Computed values

Mg$_{8}$Hg$_{3}$MoS$_{12}$ (101) surface [P1]
functional: r2SCAN meta-GGA
remark: may be polar
surface energy γ: 0.4 J/m2

(100)-oriented BaCaO₂ surface [I4₁/amd]
functional: r2SCAN meta-GGA
surface energy γ: 0.5 J/m2

W$_{2}$Al$_{3}$Ge (110) surface [P1]
functional: r2SCAN meta-GGA
surface energy γ: 1.9 J/m2

Zr$_{6}$CuO (201) surface [P$\bar{1}$]
functional: r2SCAN+rVV10
remark: perhaps lowered by a distortion
surface energy γ: 1.9 J/m2

RhSbAs [P21/c], (010) surface
functional: r2SCAN+rVV10
surface energy γ: 1.4 J/m2

La10Bi8O27 [P1], (010) surface
functional: r2SCAN meta-GGA
remark: may be polar
surface energy γ: 0.3 J/m2

Bi2O3 [P-421c], (110) surface
functional: r2SCAN meta-GGA
surface energy γ: 0.4 J/m2

Ti$_{6}$AlSb (111) surface [Pm$\bar{3}$]
functional: r2SCAN meta-GGA
surface energy γ: 1.8 J/m2

In$_{32}$AsP$_{31}$ (110) surface [P$\bar{4}$3m]
functional: r2SCAN+rVV10
surface energy γ: 0.8 J/m2

Ca2BiF2 [I4/mmm], (103) surface
functional: r2SCAN meta-GGA
surface energy γ: 0.6 J/m2

La4SbTe7 [P-4m2], (110) surface
functional: r2SCAN meta-GGA
surface energy γ: 0.5 J/m2

FePd$_{5}$ (131) surface [Cmmm]
functional: r2SCAN meta-GGA
surface energy γ: 1.6 J/m2